Simulation summary

Calculations on the bound C–vacancy pair, with the vacancy on the N site, in Ta₄N₃ [I4/mmm, tetragonal] (the lowest of the inequivalent N sites, C next to 6 Ta) with DFT (r2SCAN) yield a C vibrational energy ħω (lowest of three modes, frozen host lattice) of 84 meV, a C vibrational energy ħω (middle of three modes, frozen host lattice) of 86 meV and a highest vibrational mode energy ħω of C (host atoms fixed) of 86 meV.
Calculations on Ca_{Y}–Vac_{O} in bixbyite yttrium oxide (charge -1, on the Y site with 6 O at 2.28 Å) with DFT (r2SCAN) (remark: such values missed their lab check, which had only other elements) yield an initial-state Y 3d ΔBE referenced to the defect-free host (1 atom, distance to defect center 2.8 Å, algebraic minimum over 2 nonequivalent sites at that distance) of -0.37 eV, an initial-state ΔE_B(Y 3d) w.r.t. perfect crystal (one atom at r = 2.8 Å from defect center, higher-valued of 2 site types at this r) of -0.30 eV, an initial-state ΔBE(Y 3d) vs. defect-free crystal (single atom at r = 3.1 Å from defect center) of -0.16 eV, an initial-state ΔBE(Y 3d) vs. defect-free crystal (single atom at r = 3.6 Å from defect center) of -0.33 eV and an Y 3d core-electron binding energy shift ΔCEBE referenced to defect-free bulk (initial-state model, mean of 2 atoms at a distance of 4.4 Å from the defect centre) of -0.36 eV.
With HISS, we obtain for the point defect O_{F} in fluorite calcium fluoride (net spin 1 μB at charge +2 and 0 μB at charge +1) (remark: such values missed their lab check) a vertical luminescence energy for conduction-band electron capture, initial defect charge +2 of 6.73 eV and a vertical absorption energy for exciting a valence band electron to the defect at charge +2 of 3.87 eV.
With DFT (PBEsol), we obtain for atomic fluorine adsorbed on the (110) surface of ruthenium aluminide [Pm3̄m, cubic] (unreconstructed, with the step along [1-11], on the vicinal (5 4 -1) surface with terraces 10.9 Å wide, one F per 10.3 Å of step, with F in the terrace's middle, bonded to 1 Al of the terrace and 1 Ru of the terrace) (remark: converged only to about 0.04 eV) a work function shift with respect to the clean surface, the lower of 2 distinct values of 0.12 eV and a work-function change relative to the clean surface, higher of 2 distinct values of 0.15 eV.
Calculations on an O atom (bonded to 3 Ga; 2.57 Å from the defect) at an O vacancy holding one H (charge +1; as H on metal; the missing O was bonded to 1 In, 2 Ga and 1 Zn; nearest metals Ga at 2.0 Å, Zn at 2.1 Å, In at 2.3 Å, Ga at 2.4 Å and Ga at 3.4 Å) in a-InGaZnO (In:Ga:Zn = 2:3:1) with DFT (r2SCAN) (remark: such values missed their lab check; a learned potential made the glass; includes a lasting rearrangement of the glass) yield an oxygen-17 quadrupolar coupling C_Q of 5.93 MHz and an asymmetry parameter η of the electric field gradient tensor of 0.49.
With DD-r2SCAN, we obtain for a vanadium dopant on a Si site in beta-silicon carbide (net spin 1 μB at charge 0 and 2 μB at charge -1) (remark: such barriers missed their lab check, and real ones can be far lower) a classical barrier for electron capture at charge state 0 (configuration-coordinate diagram) of 0.01 eV, a ΔE_b for e⁻ capture (Marcus), initial charge state 0 of 0.01 eV, a height of the crossing point above the initial-state minimum in the configuration coordinate diagram, hole capture at q = -1 of 2.48 eV and an E_b (Marcus), hole capture, q = -1 of 2.14 eV.
With rev-vdW-DF2 with HSE06 band edges, we obtain for the point defect Sc_{Be} in wurtzite beryllium oxide [P6₃mc, hexagonal] (with the pure elements as reservoirs) (remark: not converged with the cell's size; not checked against measurements) a formation energy for E_F in the middle of the band gap of 2.24 eV and an equilibrium charge state for a mid-gap Fermi level of 1 e.
With hybrid DFT (HSE06), we obtain for the point defect Br_{O} in macedonite (lead titanate) (on the 1b site with 1 Ti neighbours at a mean 1.76 Å) (remark: this method missed its lab check on levels) a zero-phonon energy for hole capture at a centre of charge 0 of 2.40 eV, a Franck-Condon shift d_FC for capture of a hole by a center of charge 0 of 0.88 eV, an average phonon energy ⟨ħω⟩ for hole trapping at a defect of charge 0 of 83 meV, a lower bound on the Huang–Rhys factor S for hole capture in charge state 0 of 10.6, a classical barrier ΔE_b for non-radiative hole capture in the 0 charge state of 0.65 eV and a vertical emission energy for radiative hole capture by the 0 state of 1.52 eV.
With PBEsol with a finer k-mesh on r2SCAN+rVV10 geometries, we obtain for a polar Pca2_1 Hf₀.₅Zr₀.₅O₂(001) slab between the (110) faces of two molybdenum electrodes shorted together (8 cation planes thick, ordered alloy, bcc Mo strained to fit the film, abrupt single-domain model, polarization counted from cubic fluorite, with Al in place of all the outermost cations and 1/2 O removed for each outermost cation at its top interface, at the bottom electrode) (remark: the same calculation in r2SCAN+rVV10 missed its lab check; includes any change in the interface's bonding) a switching-induced shift of the electron injection barrier (P away from minus toward the electrode) of -0.01 eV.
Calculations on Mo_{In}–Vac_{In} in cubic indium oxide (charge +1, spin 1/2, on the In site with 6 O at a mean 2.18 Å and the In site with 6 O at a mean 2.19 Å, about C1 symmetry, nucleus: O with 4 In at 2.16 to 2.22 Å, 2.66 Å from the atom with the most spin) with DD-PBE0 on HSE06 geometries (remark: this charge is never the stable one; the sign means little, as η is near 1) yield a ¹⁷O quadrupole coupling constant of -1.41 MHz.
With DFT (r2SCAN), we obtain for an O atom (bonded to 1 In and 2 Ga; to 2 In and 2 Ga without the defect; 2.53 Å from the defect) at interstitial H (charge -1; as H on metal; nearest metals In at 1.8 Å, In at 1.9 Å, Ga at 2.9 Å, Ga at 3.0 Å and Ga at 3.1 Å) in a-InGaZnO (In:Ga:Zn = 3:2:1) (remark: not checked against measurements; a learned potential made the glass; usually not the lowest form at this charge; includes a lasting rearrangement of the glass; without the cell's charged background, about 0.2 eV higher per unit of positive charge; with the core hole its sign may differ) an initial-state O 1s core-level shift (CLS) from the mean O binding energy in the defect-free film of -0.12 eV and a defect-induced initial-state shift in the O 1s binding energy of the same atom of -0.37 eV.
With B3LYP-D4/C-PCM, we obtain for the first intermediate in the aqueous cleavage of the Si-Si bond of Si(SiH3)2(OH)-SiH3 (a cluster model of silicon) by NH3 (3 further explicit waters, etchant at 1 mol/L, associative path; at this point: adduct) a Si–Si(leaving group) distance of 2.445 Å, a Si–N bond distance (new bond) of 2.238 Å and a ∠(new ligand–central atom–leaving group) of 177 degrees.
With DFT (PBEsol), we obtain for Al₀.₆₇Sc₀.₃₃N:Si,C (rock salt, Si cation fraction 2.08%, C anion fraction 2.08%) (stress-free, one quasi-random Al31Sc16SiCN47 cell) (remark: the same calculation in r2SCAN+rVV10 missed its lab check) a relative energy (wurtzite phase = 0) of 49.3 meV per formula unit.
With rev-vdW-DF2//r2SCAN+rVV10, we obtain for the reaction H* + H* → H2(g) (recombinative desorption) at two neighbouring top atoms (Ga-H and Ga-H) on H-covered GaN(0001), with one Sc atom in the nearest like top site that isn't bonded to the site (H on three top atoms in four, 1.05 nm² cell) (remark: not checked against measurements; includes a rearrangement after desorption) a ΔE_des of the gaseous product of -0.82 eV.
With DFT-LDA, we obtain for rock salt-type AlN:Li,Si (12.5% Li, 25% Si, relative to all cations) (stress-free, one quasi-random Al30Si12Li6N48 cell) (remark: not checked against measurements) an a-axis lattice parameter of 3.978 Å.
Calculations on Al(CH3)2ClI adsorbed on Al/Cu-terminated θ-CuAl2(101) with rev-vdW-DF2 yield a q_ads (Bader) of -0.76 e, a Δφ on adsorption at 1.41 nm² per adsorbate of -0.23 eV and a top harmonic vibrational frequency of the adsorbed species of 3017 cm^-1.